First-principles data

Nd3GaO6 (#36)
functional: r²SCANh, of the electrons alone, at long wavelengths
optical anisotropy Δn: 0.029
refractive index (RI): 1.956

RbAuTe (#194)
functional: r2SCAN
visible light transmittance of a film 10 nm thick: 67 %
plasmonic FOM (−Re ε/Im ε) at 633 nm: 0.00
reflectance at 633 nm: 22 %
absolute reflectance anisotropy between polarizations at 633 nm: 12 points

RbAgNb4P2S20 (P1)
functional: HSEsol
εs: 7.4

CuGaTeS (#24)
functional: r²SCAN+rVV10
calculated band gap: 0.70 eV

Ba3Ta4O12 (#229), temperature: 300, mass of: Ta, mass: 92.9
functional: Boltzmann equation in the hybrid HSE06, with Ta's mass set to 92.9
remark: without scattering by electrons; metallic, and in good metals electrons carry most of the heat; the lattice part leaves out scattering by electrons, so may be too high
HSE06 phonon thermal conductivity in the b direction at room temperature from Boltzmann transport theory with one element's mass artificially altered: 11.71 W/m-K
HSE06 phonon thermal conductivity in the c direction at room temperature from the Boltzmann transport equation with the mass of one atomic species changed: 11.71 W/m-K

(01-12) antiperovskite Fe3GaC surface
functional: r2SCAN
E_surf: 2.24 J/m2

(10-2) Hf3C2O surface (#12)
functional: PBEsol
E_vac − EF: 2.75 eV

(10-11) GaTiO3 surface (#162)
functional: r2SCAN
E_surf: 0.78 J/m2

Nd2InGa2 (#127)
functional: r²SCAN+rVV10, from the optical spectrum
free-carrier plasma frequency ωp: 2.93 eV

AgMg2GaS4 (#121), temperature: 300
functional: HSE06
lattice thermal conductivity along the most conductive direction at room temperature from the Boltzmann transport equation with HSE06: 3.80 W/m-K
average lattice thermal conductivity without isotope scattering at room temperature from the Boltzmann transport equation using HSE06: 3.71 W/m-K
proportion of heat-carrying phonon scattering due to 4-phonon interactions at room temperature (Peierls-Boltzmann equation, HSE06 hybrid functional): 20.3 %
phonon mean free path at 50% cumulative lattice thermal conductivity at room temperature (BTE, HSE06): 56.2 nm
aa component of the lattice thermal conductivity tensor at room temperature (phonon Boltzmann equation, DFT-HSE06): 3.80 W/m-K
phononic thermal conductivity κph parallel to the crystallographic b axis at room temperature from the BTE at the HSE06 level: 3.80 W/m-K

Sm2Cu2Cd (#127)
functional: r2SCAN
hyperbolic bandwidth: 0.00 eV
C*ab: 8
perceptual lightness L*: 76
a* (redness/greenness): -1
CIELAB yellow-blue coordinate b*: 8
minimum principal-axis plasma energy ħω_p,min: 3.84 eV

Mg2VO3 (P-3m1), temperature: 300, mass of: V, mass: 24.3
functional: Boltzmann equation in r²SCAN+U, with V's mass set to 24.3
remark: without scattering by spins
b-axis κL at room temperature (r2SCAN+U, phonon BTE, one element's mass altered): 41.55 W/m-K
phonon thermal conductivity in the c direction at room temperature from the BTE with r2SCAN+U force constants and an artificial mass for one element: 43.79 W/m-K